Simulation summary

At the WC level, hexagonal Pd3Si2 (P-6m2, hexagonal) shows a density of states within about 0.2 eV of the Fermi level of 0.467 states/eV per atom. According to DFT-LDA, rhombohedral PbSn (R-3m, rhombohedral) ((10-10) biaxial strain, ε = -1.5%) has a density of states within about 0.2 eV of the Fermi level of 0.490 states/eV per atom, a mean Fermi velocity of 14.23 10⁵ m/s and a mean in-plane stress, positive in tension of -0.772 GPa. At the GGA-PBEsol level, orthorhombic TiVSi2 (Pmmm, orthorhombic) (shear strain of +1.2% between the [100] and [010] directions) shows a density of states within about 0.2 eV of the Fermi level of 0.709 states/eV per atom and a mean Fermi velocity of 3.788 10⁵ m/s. At the r2SCAN+rVV10 level, monoclinic FeTi2S2Se2 (C2/m, monoclinic) (pressurized to 20 GPa) shows a density of states within about 0.2 eV of the Fermi level of 0.386 states/eV per atom. According to GGA-PBE, orthorhombic TiTaNbN3 (Imm2, orthorhombic) ((010) biaxial strain, ε = +2.4%) has a density of states within about 0.2 eV of the Fermi level of 0.350 states/eV per atom. According to rev-vdW-DF2, monoclinic PdReSe2Te2 (Pm, monoclinic) (lattice parameters set to PtReSe2Te2 values) has a density of states within about 0.2 eV of the Fermi level of 0.562 states/eV per atom. At the GGA-PBEsol level, hexagonal ZrN (P6_3/mmc, hexagonal) (uniaxial strain ∥ [11-20]: -1.5%) shows a density of states within about 0.2 eV of the Fermi level of 0.264 states/eV per atom. According to r2SCAN+rVV10, monoclinic SnWSe4 (P2/m, monoclinic) has a density of states within about 0.2 eV of the Fermi level of 0.332 states/eV per atom. At the GGA-PBE level, CsCl-type AgMg (lattice parameters set to AgCd values) shows a density of states within about 0.2 eV of the Fermi level of 0.304 states/eV per atom, a mean Fermi velocity of 12.72 10⁵ m/s, a Drude plasma energy (mean over directions) of 8.277 eV and a resistivity times mean free path, ρλ (mean over directions) of 9.502 10⁻¹⁶ Ω m². According to GGA-PBEsol, γ-TiCu (uniaxial strain ∥ [110]: -0.75%) has a density of states within about 0.2 eV of the Fermi level of 0.598 states/eV per atom, a mean Fermi velocity of 3.962 10⁵ m/s and an energy relative to the unstrained cell of 0.597 meV/atom. According to revPBE, trigonal NbCrMo (P3m1, trigonal) (lattice parameters set to NbWMo values) has a density of states within about 0.2 eV of the Fermi level of 0.676 states/eV per atom and a mean Fermi velocity of 5.562 10⁵ m/s. According to r2SCAN meta-GGA, InTe2 (P-3m1) (-2% biaxial strain in the (001) plane) has a density of states within about 0.2 eV of the Fermi level of 0.566 states/eV per atom. According to DFT-LDA, trigonal Sc2YN3 (P-3m1, trigonal) (lattice parameters set to Sc2InN3 values) has a density of states within about 0.2 eV of the Fermi level of 0.037 states/eV per atom. According to GGA-PBE, Sr2BiTaO6 (P4/mmm) (remark: doubtful) has a density of states within about 0.2 eV of the Fermi level of 0.099 states/eV per atom. According to GGA-PBE, hexagonal TaNb2CN2 (P-6m2, hexagonal) has a density of states within about 0.2 eV of the Fermi level of 0.406 states/eV per atom. At the rev-vdW-DF2 level, PbSnO2Se (I4mm) shows a density of states within about 0.2 eV of the Fermi level of 0.415 states/eV per atom. According to revPBE, alpha-MnS (Fm-3m, cubic) ((001) biaxial strain, ε = +1.2%) (remark: not the ground state) has a density of states within about 0.2 eV of the Fermi level of 0.467 states/eV per atom, a mean Fermi velocity of 5.229 10⁵ m/s, a spin polarisation near the Fermi level of 7.42 % and a largest spin moment on one atom of 4.209 μB. Measurements on unstrained MnS (α, Fm-3m) find an ordered moment of 5 μB (for Mn, low temperature, neutron diffraction). According to DFT-LDA, a sheet of CuO (lattice parameters set to SnO values) (remark: doubtful: it relaxed to a cell whose proportions differ from the given one's by over 8%) has a density of states within about 0.2 eV of the Fermi level of 1.374 states/eV per atom. According to GGA-PBE, hexagonal CoFe (P-6m2, hexagonal) ((0001) biaxial strain, ε = -1%) has a density of states within about 0.2 eV of the Fermi level of 1.476 states/eV per atom, a mean Fermi velocity of 2.362 10⁵ m/s, a spin polarisation near the Fermi level of -62.18 %, a largest spin moment on one atom of 2.400 μB, an energy relative to the unstrained cell of 2.759 meV/atom and a mean in-plane stress, positive in tension of -3.521 GPa. When unstrained CoFe (Pm-3m) is measured, the ordered moment is 2.9 μB (for Fe). At the AM05 level, orthorhombic Bi2TiAlO6 (Amm2, orthorhombic) shows a density of states within about 0.2 eV of the Fermi level of 0.306 states/eV per atom and a largest spin moment on one atom of 0.000 μB. At the GGA-PBEsol level, D022-TiGa3 (I4/mmm) (+1.6% biaxial strain in the (100) plane, other dimensions held) shows a density of states within about 0.2 eV of the Fermi level of 0.358 states/eV per atom, a mean Fermi velocity of 5.555 10⁵ m/s and an energy relative to the unstrained cell of 4.950 meV/atom. At the DFT-LDA level, trigonal Zr2InS3 (P-3m1, trigonal) (pressurized to 0.5 GPa) shows a density of states within about 0.2 eV of the Fermi level of 0.455 states/eV per atom. At the GGA-PBEsol level, A15 Mo3Ga ((110) biaxial strain, ε = +1.2%) shows a density of states within about 0.2 eV of the Fermi level of 0.458 states/eV per atom, an energy relative to the unstrained cell of 5.409 meV/atom and a mean in-plane stress, positive in tension of 5.099 GPa. At the r2SCAN meta-GGA level, orthorhombic Au4AgIn2Sn (Pmm2, orthorhombic) (remark: doubtful: the k-mesh, or the interpolation on it, may be too coarse) shows a density of states within about 0.2 eV of the Fermi level of 0.321 states/eV per atom. At the r2SCAN meta-GGA level, monoclinic TaNb3P4 (Pm, monoclinic) (uniaxial strain ∥ [001]: +0.5%) shows a density of states within about 0.2 eV of the Fermi level of 0.636 states/eV per atom. At the r2SCAN meta-GGA level, L12 Ni3Fe (Pm-3m, cubic) shows a density of states within about 0.2 eV of the Fermi level of 0.591 states/eV per atom, a spin polarisation near the Fermi level of -57.73 % and a largest spin moment on one atom of 3.169 μB. Experiment gives it an ordered moment of 3.1 μB (single crystal, for Fe, 300 K, atomically ordered, neutron scattering). At the GGA-PBE level, hexagonal SrZrTe3 (P6_3/mmc, hexagonal) (remark: doubtful) shows a density of states within about 0.2 eV of the Fermi level of 0.426 states/eV per atom. At the GGA-PBE level, Ni3Cu4 (C2/m) (+0.5% uniaxial strain along [010]) (remark: doubtful) shows a density of states within about 0.2 eV of the Fermi level of 0.828 states/eV per atom and a spin polarisation near the Fermi level of -22.52 %. According to GGA-PBEsol, Pt4GeSi3 (Pm) (+1% uniaxial strain along [010]) has a density of states within about 0.2 eV of the Fermi level of 0.231 states/eV per atom, an energy relative to the unstrained cell of 0.601 meV/atom and a uniaxial stress, positive in tension of 1.232 GPa. According to GGA-PBE, orthorhombic Al2GaSbAs2 (Immm, orthorhombic) (pressurized to 2 GPa) has a density of states within about 0.2 eV of the Fermi level of 0.386 states/eV per atom. At the GGA-PBE level, ZrMoCN (P3m1) shows a density of states within about 0.2 eV of the Fermi level of 0.380 states/eV per atom and a mean Fermi velocity of 3.714 10⁵ m/s. According to GGA-PBE, tetragonal Sr2TiRuO6 (I4/m, tetragonal) ((100) biaxial strain, ε = -2.4%) (remark: doubtful) has a density of states within about 0.2 eV of the Fermi level of 0.254 states/eV per atom and an energy relative to the unstrained cell of 15.31 meV/atom.